Calculated properties

## Eu5Zr3S12 (space group P-62m)
DFT-r2SCAN results
mean Bader effective charge QB of Eu: 1.68 e
mean Bader effective charge QB of Zr: 2.23 e
mean Bader effective charge QB of S: -1.26 e